When NbNiCuAl (F-43m) is calculated with r²SCAN, the lattice parameter a is 6.004 angstrom. We ran r²SCAN on a zirconium substitutional on tin in Ir-Sn compound IrSn (P3̄m1, no. 164) (site fraction 1/18) and found that its lattice parameter a is 3.994 angstrom, its c-axis length is 5.636 angstrom, its average distance from the dopant site to its 6 nearest neighbors is 2.743 angstrom and its relative variation of the volume per atom is 0.244 %. We ran r²SCAN on the Sr-Zn-In compound SrZn₂In (R3m, no. 160) and found that its lattice parameter a is 4.409 angstrom and its c-axis length is 17.88 angstrom. When a titanium substitutional on zirconium (5-fold site) in zirconium nitride (Zr₄N₃) (P1̄, no. 2) (site fraction 1/16) is calculated with r²SCAN, the lattice parameter a is 3.242 angstrom, the lattice parameter b is 5.601 angstrom, the c-axis length is 5.598 angstrom, the average distance from the dopant site to its 5 nearest neighbors is 2.198 angstrom and the relative variation of the volume per atom is -1.359 %. We ran HSE06 on magnesium mercury zinc telluride (MgHg₂ZnTe₄) (P4̄m2, no. 115) and found that its lattice parameter a is 4.548 angstrom, its c-axis length is 12.87 angstrom, its density is 6.248 g/cm3, its mean NN distance is 2.763 angstrom and its average distance from Zn to its 4 nearest neighbors is 2.693 angstrom. When CsNiC₂N₂Br (I4/mmm, no. 139) is calculated with r²SCAN, the lattice parameter a is 7.125 angstrom and the c-axis length is 11.54 angstrom. We ran r²SCAN on the Ta-Zn compound Ta₅Zn (P2/m, no. 10) and found that its lattice parameter a is 4.478 angstrom, its lattice parameter b is 3.458 angstrom, its c-axis length is 7.101 angstrom, its density is 15.44 g/cm3, its mean NN distance is 2.806 angstrom and its average distance from Zn to its 14 nearest neighbors is 3.003 angstrom. We ran PBEsol on a gallium substitutional on iron in Fe-Sn compound Fe₃Sn (P6₃/mmc, no. 194) (site fraction 1/18) and found that its lattice parameter a is 5.395 angstrom, its c-axis length is 4.253 angstrom, its average distance from the dopant site to its 12 nearest neighbors is 2.700 angstrom and its relative variation of the volume per atom is 1.502 %. When a nickel substitutional on platinum in Pt-Ag compound PtAg₃ (Pm3̄m, no. 221) (site fraction 1/8) is calculated with r²SCAN, the lattice parameter a is 4.042 angstrom, the average distance from the dopant site to its 12 nearest neighbors is 2.824 angstrom and the relative variation of the volume per atom is -0.717 %. We ran r²SCAN on the Mg-In-Bi compound MgInBi (F4̄3m, no. 216) and found that its lattice parameter a is 7.057 angstrom, its density is 6.579 g/cm3, its mean NN distance is 3.056 angstrom and its shortest interatomic distance is 3.056 angstrom. We ran r²SCAN on a gallium substitutional on titanium in titanium selenide (Ti₃Se₄) (P6₃/m, no. 176) (dopant: Ga, 8.33%) and found that its lattice parameter a is 9.874 angstrom, its c-axis length is 3.642 angstrom, its average distance from the dopant site to its 6 nearest neighbors is 2.654 angstrom and its relative variation of the volume per atom is 1.673 %. When a copper substitutional on cobalt in iron cobalt fluoride (FeCo₂F₆) (P3̄1m, no. 162) (site fraction 1/6) is calculated with PBEsol, the lattice parameter a is 4.966 angstrom, the c-axis length is 4.702 angstrom, the average distance from the dopant site to its 6 nearest neighbors is 2.093 angstrom and the relative variation of the volume per atom is 0.274 %. When an indium substitutional on molybdenum in Mo-Al compound MoAl₅ (P6₃22, no. 182) (site fraction 1/8) is calculated with r²SCAN, the lattice parameter a is 4.889 angstrom, the c-axis length is 8.943 angstrom, the average distance from the dopant site to its 12 nearest neighbors is 2.901 angstrom and the relative variation of the volume per atom is 1.948 %. We ran r²SCAN on Ga₂STe₂ (Imm2, no. 44) and found that its lattice parameter a is 4.139 angstrom, its lattice parameter b is 12.02 angstrom and its c-axis length is 5.881 angstrom. When scandium platinum silicide (ScPt₂Si₂) (P4/nmm, no. 129) is calculated with r²SCAN, the lattice parameter a is 3.914 angstrom, the c-axis length is 10.54 angstrom, the density is 10.11 g/cm3, the mean NN distance is 2.497 angstrom and the shortest interatomic distance is 2.328 angstrom. We ran r²SCAN on Ga₂Al₂AsSb₃ (Cm, no. 8) and found that its lattice parameter a is 7.413 angstrom, its lattice parameter b is 4.280 angstrom and its c-axis length is 28.00 angstrom. When In₂Al₂N₃P (Pm, no. 6) is calculated with r²SCAN, the lattice parameter a is 5.810 angstrom, the lattice parameter b is 3.444 angstrom and the c-axis length is 6.009 angstrom. We ran r²SCAN on O substituting for N (site 4 of 5) in HfZr6C2N5 (Imm2) (1 in 10) and found that its lattice parameter a is 3.265 angstrom, its lattice parameter b is 4.607 angstrom, its c-axis length is 22.89 angstrom, its average distance from the dopant site to its 6 nearest neighbors is 2.387 angstrom and its relative variation of the volume per atom is 0.140 %. We ran r²SCAN on a lead substitutional on arsenic in Cu₃AsS₄ (P4̄3m, no. 215) (site fraction 1/4) and found that its lattice parameter a is 5.298 angstrom, its average distance from the dopant site to its 4 nearest neighbors is 2.577 angstrom and its relative variation of the volume per atom is 2.438 %. When a germanium substitutional on arsenic in Sr₂YAsO₆ (R3̄, no. 148) (site fraction 1/4) is calculated with r²SCAN, the lattice parameter a is 5.713 angstrom, the c-axis length is 13.85 angstrom, the average distance from the dopant site to its 6 nearest neighbors is 1.889 angstrom and the relative variation of the volume per atom is 0.890 %. We ran r²SCAN on P substituting for As (site 3 of 3) in Al6As5Sb (P-4m2) (1 in 20) and found that its lattice parameter a is 4.071 angstrom, its c-axis length is 17.23 angstrom, its average distance from the dopant site to its 4 nearest neighbors is 2.411 angstrom and its relative variation of the volume per atom is -0.452 %. We ran HSE06 on a sulfur substitutional on oxygen (site 7 of 9) in yttrium lutetium oxide (YLuO₃) (Cm, no. 8) (site fraction 1/18) and found that its lattice parameter a is 14.39 angstrom, its lattice parameter b is 3.423 angstrom, its c-axis length is 8.592 angstrom, its average distance from the dopant site to its 4 nearest neighbors is 2.516 angstrom and its relative variation of the volume per atom is 4.537 %. We ran r²SCAN on an yttrium substitutional on zirconium in zirconium tantalum germanide (Zr₃Ta₂Ge₃) (P6₃/mcm, no. 193) (site fraction 1/12) and found that its lattice parameter a is 7.935 angstrom, its c-axis length is 5.454 angstrom, its average distance from the dopant site to its 15 nearest neighbors is 3.228 angstrom and its relative variation of the volume per atom is 0.921 %. When Lu substituting for Y in YHfCo4 (F-43m) (1 in 4) is calculated with r²SCAN, the lattice parameter a is 7.002 angstrom, the average distance from the dopant site to its 16 nearest neighbors is 2.917 angstrom and the relative variation of the volume per atom is -0.600 %.